| Crystal | System | Method | Remark | Result |
|---|---|---|---|---|
| SiH3CH3(ads) → SiH2CH3(ads) + H(ads) on C54 TiSi2(111) (Si termination, N(CH3)2 precoverage 3.7 nm⁻²) | surface cell area 1.36 nm² | RPBE//rev-vdW-DF2 | the barrier may be too high, as the path starts above the reactants' lowest state; the layer rearranges into a higher form than its reference, and a lower one may exist; the reactant is unbound in this method, so this means little | activation barrier from the adsorbed reactant 1.22 eV |
| a shorted capacitor of tetragonal (P4mm) KNbO3 (001) between TiN(001) electrodes | 17 cation planes thick, ending in KO, rock-salt TiN strained to fit the film, started as one domain, polarity named as it started, planes counted from the interface that the polarization points away from | r2SCAN+rVV10 | not checked against measurements; the electrode is strained by up to 6.0%; the film split into two opposed domains, so its polarization and field are only means | density of states at the Fermi level in cation plane 13 0.0091 per eV per cation; density of states at the Fermi level in cation plane 14 0.58 per eV per cation; density of states at the Fermi level in cation plane 15 0.0067 per eV per cation; density of states at the Fermi level in cation plane 16 0.55 per eV per cation; density of states at the Fermi level in cation plane 17 0.016 per eV per cation |
| Si vacancy with added 2 H near the interface of pseudomorphic Si0.75Ge0.25 on Si(001) | in the silicon, 3.4 Å away from interface 1 | HSE06 | one site in one model | net spin moment (charge state 0) 0.00 μB |
| coherent, periodic multilayer of rock-salt-type MgO and ZnO with layers parallel to (001) | 2/1 cation-plane stacking, stress-free, I4/mmm, pseudocubic a ≤ b | PBEsol | not checked against measurements | lattice constant a 4.235 Å; lattice constant b 4.235 Å; lattice constant c 4.224 Å; volume per formula unit 18.93 Å³ |